Calculated properties

Compound  Space group  System  Method  Remark  Substitutional energy [eV]
MgTiZn  P4/nmm  Ca_Mg, substituted fraction x = 1/8  PET-OMat-S (machine-learned potential)  -  0.26
In5GaTe4Se2  P3m1  Pb_In (site 4 of 5), substituted fraction x = 1/15  DFT (PBEsol)  -  0.07
Ga4Al3Sb7  P1  Zn_Al (site 1 of 2), substituted fraction x = 1/6  PET-OMat-S (machine-learned potential)  -  0.28
SbAuF6  P-1  Cl_F (site 2 of 3), substituted fraction x = 1/24  HSE06 hybrid DFT  doubtful: the cell isn't fully relaxed  1.37
Ba2CaMoO6  C2/m  F_O (4-fold site), substituted fraction x = 1/18  HSE06 hybrid DFT  doubtful: it includes the strain energy of another functional's geometry  -0.70
LaZnIn  P63mc  Ag_Zn, substituted fraction x = 1/8  DFT (PBEsol)  -  0.31
Sc3GaAl2N6  P3m1  P_N (site 6 of 6), substituted fraction x = 1/18  r2SCAN meta-GGA  -  1.59
Hg2Zn3S4Se  Cm  Sb substituting for S (site 3 of 4), 1 in 20  HSE06 hybrid DFT  -  2.74
Ni8AgCu4Sn3  Pmmm  In_Sn (site 1 of 2), substituted fraction x = 1/6  MACE-MPA-0 (machine-learned potential)  -  0.31
Zn2Sn2PSb3  C2  Ga substituting for Sn, 1 in 8  r²SCAN-L  doubtful: it includes the strain energy of another functional's geometry  -0.18
TaNi5  F-43m  Cu_Ni (16-fold site), substituted fraction x = 1/20  vdW-DF-cx  doubtful: it includes the strain energy of another functional's geometry  0.10
Nb4IrPd3Si4  Pm  Ga_Si (site 4 of 4), substituted fraction x = 1/8  DFT (PBEsol)  -  0.98